Computed values

With PBEsol, we obtain for ZrTi2N3 [P-3m1] (at 5 GPa) a change in cell volume of -1.689 %.
With PBEsol, we obtain for Gd2SiWO8 [I-4] (at 8 GPa) a change in cell volume of -4.539 %.